When Rh3YB (Pm-3m) (at the lattice parameters of ScRh3B) is calculated with r²SCAN, the density of states within about 0.2 eV of the Fermi energy is 0.623 states/eV per atom.
We ran HSE06 on TiWSr2O6 (C2/m) (uniaxially strained by -1.6% along [100]) and found that its density of states within about 0.2 eV of the Fermi energy is 0.240 states/eV per atom, its strain energy is 2.401 meV/atom and its uniaxial stress (tension positive) is -3.940 GPa.